Relaxed structures from a DFT study of the reaction N2O* → N2* + O* on Mo(110) precovered with 10.7 O per nm²

They can include metastable forms and reference structures, such as a clean host or a free molecule. Learned potentials proposed many of the starting structures, and made any amorphous part.

A slab (Mo64O12), relaxed in rev-vdW-DF2 with the first 32 atoms held:
76
Lattice="10.9074 0 0 -3.6358 10.2836 0 0 0 22.5" pbc="T T F"
Mo 0 0 6
Mo 2.727 0 6
Mo 5.454 0 6
Mo 8.181 0 6
Mo -0.909 2.571 6
Mo 1.818 2.571 6
Mo 4.545 2.571 6
Mo 7.272 2.571 6
Mo -1.818 5.142 6
Mo 0.909 5.142 6
Mo 3.636 5.142 6
Mo 6.363 5.142 6
Mo -2.727 7.713 6
Mo 0 7.713 6
Mo 2.727 7.713 6
Mo 5.454 7.713 6
Mo 0.909 1.285 8.226
Mo 3.636 1.285 8.226
Mo 6.363 1.285 8.226
Mo 9.089 1.285 8.226
Mo 0 3.856 8.226
Mo 2.727 3.856 8.226
Mo 5.454 3.856 8.226
Mo 8.181 3.856 8.226
Mo -0.909 6.427 8.226
Mo 1.818 6.427 8.226
Mo 4.545 6.427 8.226
Mo 7.272 6.427 8.226
Mo -1.818 8.998 8.226
Mo 0.909 8.998 8.226
Mo 3.636 8.998 8.226
Mo 6.363 8.998 8.226
Mo 1.847 2.536 10.429
Mo -0.906 2.579 10.446
Mo 0.91 5.134 10.448
Mo -3.607 10.274 10.449
Mo 5.457 -0.001 10.477
Mo 4.559 2.551 10.479
Mo 7.291 2.564 10.483
Mo -1.79 5.13 10.47
Mo 3.649 5.12 10.481
Mo 6.401 5.104 10.488
Mo -2.678 7.688 10.473
Mo -0.001 7.716 10.471
Mo 2.743 7.708 10.481
Mo 5.487 7.692 10.495
Mo -0.882 10.268 10.458
Mo 4.565 10.278 10.464
Mo 9.145 1.125 12.628
Mo 0.892 1.283 12.573
Mo 0.098 3.79 12.555
Mo 1.895 6.465 12.64
Mo 6.415 8.876 12.649
Mo 6.409 1.186 12.721
Mo 5.55 3.782 12.719
Mo 2.762 3.918 12.67
Mo 7.384 6.279 12.705
Mo 4.677 6.362 12.734
Mo 3.695 8.934 12.741
Mo -1.802 8.993 12.724
Mo 0.976 9.024 12.719
Mo 3.627 1.331 12.751
Mo 8.276 3.711 12.803
Mo -0.72 6.428 12.793
O -1.225 4.75 13.819
O 7.734 7.94 13.843
O 7.808 0.298 13.889
O 2.126 0.41 13.853
O 4.959 0.379 13.922
O 6.905 2.836 13.908
O 4.039 2.983 13.886
O 5.999 5.419 13.91
O 3.172 5.532 13.858
O -0.447 8.036 13.902
O 2.267 8.036 13.897
O 5.051 8.02 13.896
